Computed values

When 2H-Ge is calculated with HSE06, the calculated electronic band gap is 0.41 eV.

When a neutral Ca vacancy in CaRh2GeP (I4mm) (25-atom cell) is calculated with vdW-DF-cx, the density of states N(E) averaged over approximately EF ± 0.4 eV is 0.458 states/eV per atom.

We ran SevenNet-0+D3(BJ) (machine-learned potential) on a neutral Mg vacancy (site 1 of 2) in Mg2Zn2Se3Te (Cm) (32-atom cell, from the pure elements) and found that its formation enthalpy is 3.16 eV.

When the (11-20) surface of CoNiCu2 (R-3m) (7.4 Å film) is calculated with TM, the net magnetization is 0.52 μB/atom.